We ran transition-state theory on HSE06-D3(BJ)//r2SCAN+rVV10 on tricarbonyl(trimethylenemethane)ruthenium adsorbed on a full inhibitor layer of aniline (bound by aniline → aniline*; 3.3 per nm²) on a-HfO2 with 6.7 F/nm² (1.19 nm² cell) (remark: not checked against measurements; one patch of a glass that a learned potential made; the slab has a lower form; with estimated vibrations) and found that its Arrhenius activation energy for molecular desorption (250 °C) is 0.51 eV, its log10 of the molecular desorption rate constant in s⁻¹ at 150 °C is 11.5 and its log10 of the molecular desorption rate constant in s⁻¹ at 250 °C is 12.7.
We ran transition-state theory on optB88-vdW//r2SCAN+rVV10 on MoO2Cl2 adsorbed on a full inhibitor layer of hexafluoroacetylacetone (enol) (bound by Hhfac → C5HO2F6* + ½ H2; 2.8 per nm²), less one molecule per cell, on clean TiN(100) (1.78 nm² cell) (remark: not checked against measurements; its electronic state is in doubt; with estimated vibrations) and found that its Arrhenius activation energy for molecular desorption (400 °C) is 2.50 eV, its log10 of the molecular desorption rate constant in s⁻¹ at 250 °C is -5.0, its log10 of the molecular desorption rate constant in s⁻¹ at 400 °C is 0.4 and its log10 of the molecular desorption rate constant in s⁻¹ at 550 °C is 3.8.
We ran transition-state theory on rev-vdW-DF2//r2SCAN+rVV10 on bis(ethylcyclopentadienyl)ruthenium adsorbed on a full inhibitor layer of benzenethiol (bound by PhSH → C6H5S* + ½ H2; 1.9 per nm²) on bare Ru(0001) (1.57 nm² cell) (remark: not checked against measurements; with estimated vibrations) and found that its Arrhenius activation energy for molecular desorption (250 °C) is 0.58 eV, its log10 of the molecular desorption rate constant in s⁻¹ at 150 °C is 11.4 and its log10 of the molecular desorption rate constant in s⁻¹ at 250 °C is 12.7.
We ran transition-state theory on r2SCAN+rVV10 on tricarbonyl(trimethylenemethane)ruthenium adsorbed on a full inhibitor layer of (dimethylamino)dimethyl(3,3,3-trifluoropropyl)silane (bound by SiMe2(C2H4CF3)(NMe2) + H* → SiC5H10F3* + C2H7N; 2.1 per nm²) on amorphous SiO2 surface with an OH density of 4.1 nm⁻² (1.45 nm² cell) (remark: not checked against measurements; one patch of a glass that a learned potential made; the slab has a lower form; with estimated vibrations) and found that its Arrhenius activation energy for molecular desorption (250 °C) is 0.53 eV, its lg(A/s⁻¹) for desorption of the undissociated molecule, T = 250 °C is 17.6, its log10 of the molecular desorption rate constant in s⁻¹ at 150 °C is 11.2 and its log10 of the molecular desorption rate constant in s⁻¹ at 250 °C is 12.4.
We ran transition-state theory on rev-vdW-DF2//r2SCAN+rVV10 on MoCl5 adsorbed on a full inhibitor layer of butanethiol (bound by BuSH → C4H9S* + ½ H2; 5.3 per nm²) on tungsten (110) surface with an ordered (2×1) oxygen adlayer in three-fold hollows at half-monolayer coverage (1.70 nm² cell) (remark: not checked against measurements; each molecule is taken to wait as the bound ion; the adsorbed precursor is ionized, so this holds only at about one per cell; with estimated vibrations) and found that its Arrhenius activation energy for molecular desorption (400 °C) is 0.99 eV, its log10 of the molecular desorption rate constant in s⁻¹ at 250 °C is 7.2, its log10 of the molecular desorption rate constant in s⁻¹ at 400 °C is 9.4 and its log10 of the molecular desorption rate constant in s⁻¹ at 550 °C is 10.7.
We ran transition-state theory on optB88-vdW//r2SCAN+rVV10 on H2O adsorbed on a full inhibitor layer of butyl(dimethylamino)dimethylsilane (bound by SiMe2(nBu)(NMe2) → SiC8H20N* + ½ H2; 1.3 per nm²) on clean copper (111) surface (1.48 nm² cell) (remark: r2SCAN+rVV10 missed its lab check on layers' densities and losses) and found that its Arrhenius activation energy for molecular desorption (250 °C) is 0.32 eV, its log10 of the molecular desorption rate constant in s⁻¹ at 150 °C is 9.9, its log10 of the molecular desorption rate constant in s⁻¹ at 250 °C is 10.6, its log10 of the molecular desorption rate constant in s⁻¹ at 350 °C is 11.1 and its log10 of the molecular desorption rate constant in s⁻¹ at 450 °C is 11.4.